DFT results

formula	space group	method	result
NaCrH4	P21	a study of an altermagnet's splitting in HSE06 (with r2SCAN's k-mesh correction)	mean altermagnetic spin-splitting energy calculated with the HSE06 hybrid functional 0.072 eV
monoclinic Cr5KSe8	C2/m	r2SCAN meta-GGA	heat of formation -0.95 eV atom⁻¹